optB88-vdW//rev-vdW-DF2 predicts that HCOOH* → COOH* + H* on Ru(0001) with 3.1 Me-amd per nm² (1.59 nm² cell, Me-amd: N,N'-dimethylacetamidinate) (remark: the same calculation in rev-vdW-DF2 missed its lab check on clean surfaces' barriers; it binds differently on the clean surface; the clean surface's cell may differ in width) has an energy of the transition state less that on the clean surface, both relative to the gas of 0.43 eV.
r2SCAN+rVV10//rev-vdW-DF2 predicts that the reaction Ru(chd)(CO)* → Ru(chd)* + CO* on Ru/Si-terminated CsCl-type RuSi(110) precovered with 14.4 Si per nm² (0.97 nm² cell, chd: 1,3-cyclohexadiene) (remark: the same calculation in rev-vdW-DF2 missed its lab check on clean surfaces' barriers; the saddle has no imaginary mode on a rigid slab) has an energy of the transition state less that on the clean surface, both relative to the gas of 0.45 eV.
optB88-vdW//rev-vdW-DF2 gives the reaction Ir(MeCp)(cod)* + O* → Ir(cyclo[C(CH2)CHCHCHCH])(cod)* + OH* on Ir(111) precovered with 7.4 O per nm² (1.61 nm² cell, cod: 1,5-cyclooctadiene) (remark: the same calculation in rev-vdW-DF2 missed its lab check on clean surfaces' barriers; the barrier may be too high, as the path starts above the reactants' lowest state; it binds differently on the clean surface; the clean surface's cell may differ in width) an energy of the transition state less that on the clean surface, both relative to the gas of 0.40 eV.
rev-vdW-DF2 gives the reaction SiH(CH3)3* → Si(CH3)3* + H* on Mo(110) precovered with 10.7 Si per nm² (1.12 nm² cell) (remark: this method missed its lab check on clean surfaces' barriers; the clean surface's value is doubtful) an energy of the transition state less that on the clean surface, both relative to the gas of -0.03 eV.
optB88-vdW//rev-vdW-DF2 predicts that the reaction HCOOH* → HCOO* + H* on Rh(211) precovered with 1.7 (MeCp) per nm² (1.78 nm² cell) (remark: the same calculation in rev-vdW-DF2 missed its lab check on clean surfaces' barriers; the layer has a lower arrangement that the search missed; the clean surface's cell may differ in width) has an energy of the transition state less that on the clean surface, both relative to the gas of -0.18 eV.
optB88-vdW//rev-vdW-DF2 gives the reaction AlI3* → AlI2* + I* on Al-terminated θ-CuAl2(001) precovered with 15.7 Al per nm² (lateral cell area: 1.46 nm²) (remark: the same calculation in rev-vdW-DF2 missed its lab check on clean surfaces' barriers; the clean surface's value is doubtful) an energy of the transition state less that on the clean surface, both relative to the gas of 0.28 eV.
rev-vdW-DF2 gives the reaction Si3H8* → SiH3SiHSiH3* + H* on Si-terminated C54-TiSi2(111) precovered with 3.9 (Cp) per nm² (lateral cell area: 1.82 nm²) (remark: this method missed its lab check on clean surfaces' barriers; the layer has a lower arrangement that the search missed; the surface itself rearranges; the layer rearranges into a higher form than its reference, and a lower one may exist; the barrier may be too low, as DFT didn't follow the whole path; the clean surface was searched harder than the layer; it binds differently on the clean surface; the clean surface's cell may differ in width; the clean surface's value is doubtful) an energy of the transition state less that on the clean surface, both relative to the gas of 2.37 eV.